Computed values

Q: What does r2SCAN+rVV10 give for a substitutional Ca atom ($\mathrm{Ca_{Zr}}$) in Zr (space group Cmcm) (12.5% Ca-doped, under -1.5% (10$\bar{1}$0) epitaxial strain) (remark: doubtful: the average over energy may be far from the value at the Fermi level itself, and can even change the other way)?
A: The density of states within about 0.4 eV of the Fermi energy is 0.992 states/eV per atom.